Calculated properties

Pt3Au2In8 in Cmmm
functional: r²SCAN
mean Bader atomic volume of platinum: 23.4 Å³
mean Bader atomic volume of gold: 25.3 Å³
mean Bader atomic volume of indium: 19.6 Å³

K2NaBP2 in C2/m
functional: r2SCAN+rVV10
mean Bader atomic volume of potassium: 23.3 Å³
mean Bader atomic volume of sodium: 10.6 Å³
mean Bader atomic volume of boron: 19.5 Å³
mean Bader atomic volume of phosphorus: 40.8 Å³

CaPd3O6 in Cmmm
functional: r²SCAN
mean Bader atomic volume of calcium: 11.0 Å³
mean Bader atomic volume of palladium: 12.9 Å³
mean Bader atomic volume of oxygen: 11.1 Å³

LaRhBr in R-3m
functional: r2SCAN+rVV10
mean Bader atomic volume of lanthanum: 22.3 Å³
mean Bader atomic volume of rhodium: 22.6 Å³
mean Bader atomic volume of bromine: 39.8 Å³

C26H28CoN4O12 in P-1
functional: r2SCAN+rVV10
mean Bader atomic volume of nitrogen: 12.5 Å³
mean Bader atomic volume of hydrogen: 5.4 Å³
mean Bader atomic volume of cobalt: 9.2 Å³
mean Bader atomic volume of carbon: 9.6 Å³
mean Bader atomic volume of oxygen: 16.3 Å³

BaFe(PO4)(OH) in P212121
functional: r2SCAN+U
mean Bader atomic volume of barium: 23.2 Å³
mean Bader atomic volume of iron: 10.9 Å³
mean Bader atomic volume of hydrogen: 1.8 Å³
mean Bader atomic volume of phosphorus: 2.8 Å³
mean Bader atomic volume of oxygen: 14.5 Å³

Y6C2PTe3 in C2/m
functional: r²SCAN
mean Bader atomic volume of yttrium: 15.5 Å³
mean Bader atomic volume of carbon: 23.2 Å³
mean Bader atomic volume of phosphorus: 30.6 Å³
mean Bader atomic volume of tellurium: 37.6 Å³

Ba3YHf2O9 in P-3m1
functional: r²SCAN
mean Bader atomic volume of barium: 23.4 Å³
mean Bader atomic volume of yttrium: 11.7 Å³
mean Bader atomic volume of hafnium: 9.8 Å³
mean Bader atomic volume of oxygen: 14.5 Å³

LaAuZn4 in Cmcm
functional: r²SCAN
mean Bader atomic volume of lanthanum: 22.1 Å³
mean Bader atomic volume of gold: 23.8 Å³
mean Bader atomic volume of zinc: 17.3 Å³

Sr2IrTaO6 in Fm-3m
functional: r²SCAN
mean Bader atomic volume of strontium: 16.1 Å³
mean Bader atomic volume of iridium: 12.5 Å³
mean Bader atomic volume of tantalum: 8.7 Å³
mean Bader atomic volume of oxygen: 12.3 Å³

C18H10N2S2 in Pmn21
functional: r2SCAN+rVV10
mean Bader atomic volume of carbon: 10.1 Å³
mean Bader atomic volume of hydrogen: 6.5 Å³
mean Bader atomic volume of nitrogen: 16.9 Å³
mean Bader atomic volume of sulfur: 25.7 Å³

Ba2Pd2Pt in Immm
functional: r²SCAN
mean Bader atomic volume of barium: 25.6 Å³
mean Bader atomic volume of palladium: 23.2 Å³
mean Bader atomic volume of platinum: 28.4 Å³